[r2SCAN] tetragonal (P42/nmc) ZrO2 with Al on 6.25% of the cation sites and V on 6.25% of the cation sites, stress-free, one quasi-random Zr28Al2V2O64 cell (remark: the same calculation in r2SCAN+rVV10 missed its lab check; the tetragonal cell is distorted, and is tetragonal only on average): energy above the monoclinic phase = 0.4 meV per formula unit
[HSE06 on r2SCAN+rVV10 geometries] HfO2, tetragonal, S.G. P42/nmc, cation sites 9.38% Y and 9.38% P, 0 GPa, Hf26Y3P3O64 quasirandom supercell, single configuration (remark: the same calculation in r2SCAN+rVV10 missed its lab check; the tetragonal cell is distorted, and is tetragonal only on average): energy above the monoclinic phase = -36.0 meV per formula unit
[PBEsol] antipolar orthorhombic (Pbca) ZrO2 with Al on 12.5% of the cation sites and Mo on 6.25% of the cation sites, stress-free, one quasi-random Zr26Al4Mo2O64 cell (remark: not checked against measurements; the monoclinic phase is strongly distorted): energy above the monoclinic phase = 88.8 meV per formula unit